Computed values

Crystal & Functional & Magnetic moment [μB per atom] \\
\hline
cubic double perovskite Sr$_{2}$AlNbO$_{6}$ & r2SCAN+rVV10 & 0.00 \\